First-principles data

## monoclinic HfO2 (space group P21/c), C on O's site next to Y on Hf's site, charge +2, spin 1/2, on the O site with 3 Hf at a mean 2.08 Å, about C1 symmetry, nucleus: O with 1 C at 1.41 Å and 3 Hf at 2.22 to 2.52 Å, 1.41 Å from the atom with the most spin
PBEsol on HSE06 geometries results
isotropic ¹⁷O hyperfine coupling a: -3.51 MHz
axial ¹⁷O hyperfine coupling b (A∥ = a + 2b): -14.0 MHz
quadrupole coupling eQVzz/h of ¹⁷O: -7.13 MHz
net spin on the atom (in its Voronoi cell): 0.092 electrons

## ordered Hf₀.₅Zr₀.₅O₂ (space group Pc), complex of Ta at the Hf position and Al at the Hf position (Ta(Hf)–Al(Hf)), polar orthorhombic phase, Hf and Zr in alternate (001) planes, charge -1, spin 1/2, about C1 symmetry, nucleus: O with 1 Al at 2.05 Å, 2 Zr at 2.15 to 2.31 Å and 1 Ta at 2.26 Å, 2.26 Å from the atom with the most spin
DD-PBE0 on HSE06 geometries results
isotropic ¹⁷O hyperfine coupling a: -0.33 MHz
axial ¹⁷O hyperfine coupling b (A∥ = a + 2b): -4.14 MHz
quadrupole coupling eQVzz/h of ¹⁷O: -1.30 MHz
net spin on the atom (in its Voronoi cell): 0.037 electrons

## HfSiO₄ (space group I4₁/amd), complex of Y at the Hf position and Ti at the Hf position (Y(Hf)–Ti(Hf)), charge 0, spin 1/2, about C1 symmetry, nucleus: O with 1 Si at 1.62 Å and 2 Hf at 2.20 to 2.26 Å, 4.53 Å from the atom with the most spin
DD-PBE0 on HSE06 geometries results
isotropic ¹⁷O hyperfine coupling a: -2.17 MHz
axial ¹⁷O hyperfine coupling b (A∥ = a + 2b): -4.37 MHz
quadrupole coupling eQVzz/h of ¹⁷O: 3.65 MHz
net spin on the atom (in its Voronoi cell): 0.023 electrons

## InGaZnO₄ (space group P2/m), complex of Li at the Zn position and Li at the Zn position (Li(Zn)–Li(Zn)), Ga and Zn ordered in rows, charge -1, spin 1/2, about Cs symmetry, nucleus: O with 1 Ga at 1.89 Å and 2 Li at 2.01 Å, with the most spin
HSE results
isotropic ¹⁷O hyperfine coupling a: -45.1 MHz
axial ¹⁷O hyperfine coupling b (A∥ = a + 2b): -130 MHz
quadrupole coupling eQVzz/h of ¹⁷O: -15.0 MHz
field-gradient asymmetry η: 0.41
net spin on the atom (in its Voronoi cell): 0.874 electrons
net s spin on the atom (in its PAW sphere): 0.012 electrons

## rutile TiO2 (space group P42/mnm), Pd on Ti's site, charge -1, spin 1/2, about D2h symmetry, nucleus: O with 3 Ti at 1.94 to 1.96 Å, 4.56 Å from the atom with the most spin, mean of 2 alike
PBEsol on HSE06 geometries results
isotropic ¹⁷O hyperfine coupling a: -2.82 MHz
axial ¹⁷O hyperfine coupling b (A∥ = a + 2b): -1.26 MHz
quadrupole coupling eQVzz/h of ¹⁷O: 0.83 MHz
net spin on the atom (in its Voronoi cell): 0.009 electrons

## monoclinic ZrO2 (space group P21/c), C on O's site next to Ca on Zr's site, charge -1, spin 1/2, on the O site with 3 Zr at a mean 2.09 Å, about C1 symmetry, nucleus: O with 3 Zr at 2.04 to 2.16 Å, 2.74 Å from the atom with the most spin
DD-PBE0 on HSE06 geometries results
isotropic ¹⁷O hyperfine coupling a: -7.96 MHz
axial ¹⁷O hyperfine coupling b (A∥ = a + 2b): -3.84 MHz
net spin on the atom (in its Voronoi cell): 0.031 electrons

## rutile SnO₂ (space group P4₂/mnm), Rh at the Sn position (Rh(Sn)), charge 0, spin 1/2, about D2h symmetry, nucleus: O with 1 Rh at 1.97 Å and 2 Sn at 2.10 Å, 1.97 Å from the atom with the most spin, mean of 2 alike
r²SCAN on HSE06 geometries results
remark: in a test radical the isotropic part was over 25% off the all-electron value
isotropic ¹⁷O hyperfine coupling a: -13.2 MHz
axial ¹⁷O hyperfine coupling b (A∥ = a + 2b): -17.5 MHz

## beta-Ga₂O₃ (space group C2/m), complex of Zr at the Ga position and Li at the Ga position (Zr(Ga)–Li(Ga)), charge 0, spin 1/2, on the Ga site with 4 O at a mean 1.84 Å and the Ga site with 6 O at a mean 2.00 Å, about C1 symmetry, nucleus: O with 2 Ga at 1.89 to 2.00 Å and 1 Li at 1.94 Å, with the most spin
r²SCAN on HSE06 geometries results
remark: in a test radical the isotropic part was over 25% off the all-electron value
isotropic ¹⁷O hyperfine coupling a: -103 MHz
axial ¹⁷O hyperfine coupling b (A∥ = a + 2b): -115 MHz

## alpha-quartz GeO₂, complex of Si at the Ge position and Al at the Ge position (Si(Ge)–Al(Ge)), charge +1, spin 1, about C1 symmetry, nucleus: O with 1 Al at 1.68 Å and 1 Ge at 1.73 Å, 2.95 Å from the atom with the most spin
HSE results
isotropic ¹⁷O hyperfine coupling a: -6.82 MHz
axial ¹⁷O hyperfine coupling b (A∥ = a + 2b): -6.02 MHz
quadrupole coupling eQVzz/h of ¹⁷O: -5.22 MHz
field-gradient asymmetry η: 0.09
net spin on the atom (in its Voronoi cell): 0.103 electrons
net s spin on the atom (in its PAW sphere): 0.003 electrons

## C-type Y₂O₃, complex of an Y vacancy and N at the O position (V(Y)–N(O)), charge 0, spin 1, on the Y site with 6 O at a mean 2.28 Å, about C1 symmetry, nucleus: O with 3 Y at 2.13 to 2.24 Å, 3.56 Å from the atom with the most spin
PBEsol on HSE06 geometries results
isotropic ¹⁷O hyperfine coupling a: -0.78 MHz
axial ¹⁷O hyperfine coupling b (A∥ = a + 2b): -0.68 MHz
quadrupole coupling eQVzz/h of ¹⁷O: -0.71 MHz
net spin on the atom (in its Voronoi cell): 0.009 electrons

## hexagonal La₂O₃, Ge at the La position (Ge(La)), charge 0, spin 1/2, about C3v symmetry, nucleus: O with 5 La at 2.39 to 2.84 Å, 3.39 Å from the atom with the most spin, mean of 3 alike
DD-PBE0 on HSE06 geometries results
remark: this charge is never the stable one
isotropic ¹⁷O hyperfine coupling a: -4.85 MHz
axial ¹⁷O hyperfine coupling b (A∥ = a + 2b): -1.15 MHz
quadrupole coupling eQVzz/h of ¹⁷O: 1.49 MHz
net spin on the atom (in its Voronoi cell): 0.015 electrons

## alpha-Al₂O₃ (space group R-3c), complex of N at the O position and Mg at the Al position (N(O)–Mg(Al)), charge +3, spin 1/2, about C1 symmetry, nucleus: O with 3 Al at 1.83 to 1.90 Å and 1 Mg at 1.89 Å, 2.68 Å from the atom with the most spin
PBEsol on HSE06 geometries results
isotropic ¹⁷O hyperfine coupling a: -1.94 MHz
axial ¹⁷O hyperfine coupling b (A∥ = a + 2b): -2.70 MHz
quadrupole coupling eQVzz/h of ¹⁷O: -2.12 MHz
net spin on the atom (in its Voronoi cell): 0.015 electrons

## tetragonal SrTiO₃ (space group I4/mcm), Os at the Ti position (Os(Ti)), charge 0, spin 1, about C1 symmetry, nucleus: O with 1 Os at 1.94 Å, 1 Ti at 2.00 Å and 3 Sr at 2.68 to 2.78 Å, 1.94 Å from the atom with the most spin
PBEsol on HSE06 geometries results
remark: some of the distortion may be the host's own
isotropic ¹⁷O hyperfine coupling a: -0.61 MHz
axial ¹⁷O hyperfine coupling b (A∥ = a + 2b): 6.07 MHz
quadrupole coupling eQVzz/h of ¹⁷O: -2.77 MHz
net spin on the atom (in its Voronoi cell): 0.172 electrons

## alpha-quartz SiO₂ (space group P3₂21), complex of the Na interstitial and C at the O position (Naᵢ–C(O)), charge 0, spin 1/2, about C1 symmetry, nucleus: O with 2 Si at 1.61 to 1.62 Å, 2.79 Å from the atom with the most spin
DD-PBE0 on HSE06 geometries results
isotropic ¹⁷O hyperfine coupling a: -5.11 MHz
axial ¹⁷O hyperfine coupling b (A∥ = a + 2b): -4.54 MHz
quadrupole coupling eQVzz/h of ¹⁷O: -5.37 MHz
net spin on the atom (in its Voronoi cell): 0.025 electrons

## wurtzite ZnO, complex of N at the O position and Cu at the Zn position (N(O)–Cu(Zn)), charge +3, spin 1/2, about Cs symmetry, nucleus: O with 4 Zn at 1.91 to 2.10 Å, 4.01 Å from the atom with the most spin
DD-PBE0 on HSE06 geometries results
remark: may be spin-contaminated
isotropic ¹⁷O hyperfine coupling a: 8.24 MHz
axial ¹⁷O hyperfine coupling b (A∥ = a + 2b): 2.40 MHz
quadrupole coupling eQVzz/h of ¹⁷O: -0.94 MHz
net spin on the atom (in its Voronoi cell): -0.013 electrons

## MgO (space group Fm-3m), complex of Ti at the Mg position and Na at the Mg position (Ti(Mg)–Na(Mg)), charge 0, spin 1/2, about Cs symmetry, nucleus: O with 5 Mg at 2.11 to 2.13 Å and 1 Ti at 2.12 Å, 2.12 Å from the atom with the most spin
HSE results
isotropic ¹⁷O hyperfine coupling a: 0.98 MHz
axial ¹⁷O hyperfine coupling b (A∥ = a + 2b): -3.27 MHz
quadrupole coupling eQVzz/h of ¹⁷O: -0.71 MHz
field-gradient asymmetry η: 0.54
net spin on the atom (in its Voronoi cell): 0.023 electrons
net p spin on the atom (in its PAW sphere): 0.007 electrons

## sinoite (Si₂N₂O), complex of P at the Si position and Al at the Si position (P(Si)–Al(Si)), charge +1, spin 1/2, about C1 symmetry, nucleus: O with 2 Si at 1.61 to 1.64 Å, 2.65 Å from the atom with the most spin
DD-PBE0 on HSE06 geometries results
isotropic ¹⁷O hyperfine coupling a: -11.9 MHz
axial ¹⁷O hyperfine coupling b (A∥ = a + 2b): -4.41 MHz
quadrupole coupling eQVzz/h of ¹⁷O: -5.21 MHz
net spin on the atom (in its Voronoi cell): 0.023 electrons